Calculated properties

[AM05] Fr2KScBr2Cl4 (I4/mmm, no. 139) (remark: doubtful): hole mass (harmonic mean over directions) = 2.110 m_e
[DFT-LDA] Sc2SnSe4 (C2/m, no. 12): energy of formation = -1.32 eV per atom
[hybrid DFT (HSE06)] ScTe (P63/mmc), at 4.5 GPa: density of states within about 0.2 eV of the Fermi level = 0.395 states/eV per atom
[PET-OMat-S (machine-learned potential)] BaCa2S3 (P-3m1, no. 164): volume = 26.6 Å³ per atom